Simulation summary

Crystal; Space group; Method; V/N [Å³ per atom]
In3GaP2Sb2; C2; PET-OMat-S (machine-learned potential); 29.4